Calculated properties

formula & symmetry & system & functional & result \\
\hline
HfNb2B4 & Immm & point defect v_{B}^{0} (3-fold site), periodic cell with 35 atoms & PBEsol & DOS near EF (about ±0.4 eV) 0.226 states/eV per atom \\
LaRu2Ga2B & P4/mmm & Cd substituting for Ga, 1 in 8 & HISS & DOS near EF (about ±0.4 eV) 0.253 states/eV per atom \\
ZrCuAl & Imma & point defect Hf_{Zr}, doped with 25% hafnium & MS2 & DOS near EF (about ±0.4 eV) 0.914 states/eV per atom \\
PtNi3Al4 & I4/mmm & neutral Al-on-Pt antisite, 32-atom cell & r2SCAN & DOS near EF (about ±0.4 eV) 0.356 states/eV per atom \\
Ti4Nb4Rh & I4/mmm & neutral Ti vacancy, 27-atom cell & BLYP & DOS near EF (about ±0.4 eV) 1.317 states/eV per atom \\
TiNi9Sb2 & P4/mmm & point defect v_{Ni}^{0} (site 4 of 4), periodic cell with 48 atoms & PBEsol & DOS near EF (about ±0.4 eV) 0.649 states/eV per atom \\
Fe14CoPt & Pm-3m & point defect v_{Fe}^{0} (site 1 of 3), periodic cell with 32 atoms & PBEsol & DOS near EF (about ±0.4 eV) 0.902 states/eV per atom; spin polarization near EF 5.19 %; net spin magnetic moment per cell 70.46 Bohr magnetons; largest on-site spin moment 2.635 Bohr magnetons \\
UWC2 & Pnma & Re substituting for W, 25% Re & OFR2 & DOS near EF (about ±0.4 eV) 1.066 states/eV per atom \\